DFT results

gaseous Ti(NMe2)3(SMe), name: tris(dimethylamido)(methanethiolato)titanium / ωB97X-D3(BJ) / shortest center-to-ligand Ti-N distance 1.864 Å / longest center-to-ligand Ti–N distance 1.878 Å / Ti–S interatomic distance 2.339 Å / smallest N–Ti–N bond angle 108 degrees / ∠(N–Ti–N)_max 111 degrees / minimum N-Ti-S angle 106 degrees